DFT results

crystal & symmetry & method & result \\
\hline
Tl₂AgCuBr₆ & No. 14 & r2SCAN+U+rVV10 & ρ × λ (worst axis) 137 ×10⁻¹⁶ Ω m² \\
Sc₃Co₈Cu & No. 160 & r2SCAN & ρ × λ (worst axis) 18.1 ×10⁻¹⁶ Ω m²; spin polarisation of the current 50 % \\
SrPtCu & No. 74 & r2SCAN & ρ × λ (worst axis) 27.8 ×10⁻¹⁶ Ω m² \\
CaPdSn6 & Amm2 & r2SCAN & ρ × λ (worst axis) 22.6 ×10⁻¹⁶ Ω m² \\
BaPdPtGa & No. 160 & r2SCAN & ρ × λ (worst axis) 49.2 ×10⁻¹⁶ Ω m² \\
PdPtSe₂ & No. 115 & r2SCAN & ρ × λ (worst axis) 184 ×10⁻¹⁶ Ω m² \\
La₆Ge₂Sb₃Te & No. 12 & r2SCAN+rVV10 & ρ × λ (worst axis) 46.4 ×10⁻¹⁶ Ω m² \\
La₃IrIn & No. 65 & r2SCAN & ρ × λ (worst axis) 55.6 ×10⁻¹⁶ Ω m² \\
Sc₂Ag₂In & No. 127 & r2SCAN & ρ × λ (worst axis) 29.3 ×10⁻¹⁶ Ω m² \\
BaRh₃Ge₂ & No. 74 & r2SCAN & ρ × λ (worst axis) 43.9 ×10⁻¹⁶ Ω m² \\
Zr₄C₂Se & No. 166 & r2SCAN & ρ × λ (worst axis) 138 ×10⁻¹⁶ Ω m²; spin polarisation of the current 24 % \\
La2CoPtN & P4/mmm & r2SCAN & ρ × λ (worst axis) 26.4 ×10⁻¹⁶ Ω m² \\
FeRhPt₆ & No. 123 & r2SCAN & ρ × λ (worst axis) 7.78 ×10⁻¹⁶ Ω m²; spin polarisation of the current 24 % \\
SrSc(BO₃)₂ & No. 148 & r2SCAN & ρ × λ (worst axis) 154 ×10⁻¹⁶ Ω m²; spin polarisation of the current -100 % \\
CaCu₆Ga₄ & No. 187 & r2SCAN & ρ × λ (worst axis) 13.7 ×10⁻¹⁶ Ω m² \\
CsIrWO6 & Imma & r2SCAN & ρ × λ (worst axis) 172 ×10⁻¹⁶ Ω m² \\